formula	symmetry	system	functional	remark	result
AlB3N3As	#160	-	DFT-HSE06	-	density of states within about 0.2 eV of the Fermi energy 0.086 states/eV per atom
Cu2Pt intermetallic	#227	-	DFT (LDA)	-	density of states within about 0.2 eV of the Fermi energy 0.327 states/eV per atom
Zn2Sn2SSe2Te	#25	-	DFT-HSE06	-	density of states within about 0.2 eV of the Fermi energy 0.196 states/eV per atom
Zr2CrAu	Fm-3m	-	DFT-r2SCAN	doubtful: a missing or small moment may come from starting with too little spin, or none	density of states within about 0.2 eV of the Fermi energy 0.932 states/eV per atom; average band velocity magnitude at E_F 3.247 10⁵ m/s
RhCu5 intermetallic	#123	-	PBEsol+SOC	-	density of states within about 0.2 eV of the Fermi energy 0.652 states/eV per atom
L12 VNi3	Pm-3m	-	r²SCAN+SOC	-	density of states within about 0.2 eV of the Fermi energy 1.024 states/eV per atom; largest local spin magnetic moment μ_spin 1.134 Bohr magnetons; maximum on-site orbital magnetic moment (absolute value) 0.015 Bohr magnetons
BaZnGa2Mg	I-4m2	on the lattice of BaZnGa2Al	BEEF-vdW	-	density of states within about 0.2 eV of the Fermi energy 0.451 states/eV per atom
MgRuSn intermetallic	#47	-	DFT-HSE06	-	density of states within about 0.2 eV of the Fermi energy 0.351 states/eV per atom; average band velocity magnitude at E_F 8.358 10⁵ m/s; modulus of rigidity (Hill average) 56.91 GPa; VRH Young's modulus 144.4 GPa; Poisson's ratio from the Hill-averaged bulk and shear moduli 0.269; longitudinal acoustic velocity (polycrystalline average) 5.182 km/s